Q: What does DFT (PBEsol) give for Al4P3N (space group P-43m)?
A: The CBM effective mass is 0.22 mₑ.

Q: What does HSE06 hybrid DFT give for CsNaS (space group R-3m)?
A: The CBM effective mass is 0.37 mₑ.

Task: estimate the DFT (PBEsol) result for SnSi5C6 (space group P-4m2) (remark: doubtful: two programs disagree under PBEsol).
Answer: CBM effective mass 0.36 mₑ

Task: estimate the HISS result for Cd3PbS3Te (space group P3m1).
Answer: CBM effective mass 0.30 mₑ

Task: estimate the DFT (PBEsol) result for KSrIrH6 (space group F-43m).
Answer: CBM effective mass 0.59 mₑ

Task: estimate the r2SCAN meta-GGA result for AlGa3SbAs3 (space group Pm).
Answer: CBM effective mass 0.10 mₑ

Task: estimate the AM05 result for B7N4P3 (space group I-4m2).
Answer: CBM effective mass 0.33 mₑ

Task: estimate the HLE16 result for Lu2AsPO8 (space group I-4m2).
Answer: CBM effective mass 0.85 mₑ

Q: What does r2SCAN meta-GGA give for Mg3ZnSe4 (space group Amm2)?
A: The CBM effective mass is 0.21 mₑ.

Q: What does PBEsol+D3(BJ) give for TlRbSe (space group F-43m)?
A: The CBM effective mass is 0.54 mₑ.

Q: What does MS-B86bl give for K2NiCl4 (space group P4/mmm) (remark: doubtful)?
A: The CBM effective mass is 1.95 mₑ.

Task: estimate the r2SCAN meta-GGA result for La2CuBiS5 (space group Ima2).
Answer: CBM effective mass 0.62 mₑ

Q: What does r2SCAN meta-GGA give for Y5LaN6 (space group C2/m) (remark: doubtful)?
A: The CBM effective mass is 0.21 mₑ.

Q: What does DFT (PBEsol) give for CsAgC2 (space group P4/mmm)?
A: The CBM effective mass is 0.46 mₑ.

Task: estimate the r²SCAN+D4 result for In7PAs6 (space group R3m) (remark: doubtful: the gap is so narrow that the bands may be inverted).
Answer: CBM effective mass 0.02 mₑ

Task: estimate the AK13 result for Bi2SO6 (space group C2/c).
Answer: CBM effective mass 0.69 mₑ

Task: estimate the HLE16 result for TlNaTeBr4Cl2 (space group C2) (remark: doubtful).
Answer: CBM effective mass 2.08 mₑ

Task: estimate the TM result for Si3CO8 (space group C2).
Answer: CBM effective mass 0.49 mₑ

Task: estimate the HISS result for MgCu2GeTe4 (space group I-42m).
Answer: CBM effective mass 0.31 mₑ

Q: What does DFT-LDA give for KSr2AsO (space group P4/mmm)?
A: The CBM effective mass is 0.14 mₑ.

Q: What does TASK give for Mg2Al2Se3Te2 (space group P-3m1)?
A: The CBM effective mass is 0.34 mₑ.

Q: What does r²SCAN+rVV10 give for BaZnOPo (space group P63mc)?
A: The CBM effective mass is 0.13 mₑ.

Task: estimate the r2SCAN meta-GGA result for Pb2Ge2STe3 (space group R3m).
Answer: CBM effective mass 0.22 mₑ

Q: What does r2SCAN meta-GGA give for CdB2GeO6 (space group R-3)?
A: The CBM effective mass is 0.48 mₑ.

Task: estimate the HSE06 hybrid DFT result for Al4BP5 (space group R3m) (remark: doubtful).
Answer: CBM effective mass 0.23 mₑ

Task: estimate the DFT (PBEsol) result for RbK2P (space group Fm-3m).
Answer: CBM effective mass 0.15 mₑ

Q: What does DFT (PBEsol) give for BaB2ZrS3O3 (space group P1)?
A: The CBM effective mass is 2.36 mₑ.

Task: estimate the GAM result for CsKAgSb (space group Ama2).
Answer: CBM effective mass 0.20 mₑ

Task: estimate the AM05 result for CsSnAlF6 (space group P1).
Answer: CBM effective mass 1.07 mₑ

Q: What does r2SCAN meta-GGA give for HgAlGaSe2 (space group C2/m) (remark: doubtful)?
A: The CBM effective mass is 0.32 mₑ.

Q: What does SCAN+rVV10 give for K2YO6Br (space group Fm-3m)?
A: The CBM effective mass is 0.56 mₑ.

Task: estimate the MN15-L result for NaAlAsH (space group P63mc).
Answer: CBM effective mass 0.40 mₑ